First-principles data

Compound  Symmetry  Method  Formation energy per atom [eV atom⁻¹]
calcium nickel germanide CaNiGe3  I4mm  DFT-r2SCAN  -0.44
PSe2  C2/m  r2SCAN+rVV10  0.06
intermetallic SrCu3Sn2  C2/m  DFT-r2SCAN  -0.24
lanthanum yttrium scandium oxide La3YSc4O12  Pm  DFT-r2SCAN  -3.83
francium copper protactinium sulfide FrCuPaS3  Cmcm  r2SCAN+rVV10  -1.52
Rb4MgBr6  R-3c  r2SCAN+rVV10  -1.93
RhRb2Br2Cl4  I4/mmm  r2SCAN+rVV10  -1.41
lanthanum gold germanide La2AuGe3  C2/m  DFT-r2SCAN  -0.89